With ωB97M-V/SMD//B3LYP-D4 with no outer waters, we obtain for the [Fe(CH₃O₃S)(H₂O)₅]²⁺ complex in water (octahedral, sextet, ligand bound by 1 sulfuryl O; ligand, in any protonation state: methanesulfonate) a Wiberg bond order from Fe to the ligand's sulfuryl O of 0.41, a lowest Wiberg index between iron and an aqua ligand of 0.23 and a largest Fe–O(water) Wiberg bond index of 0.27.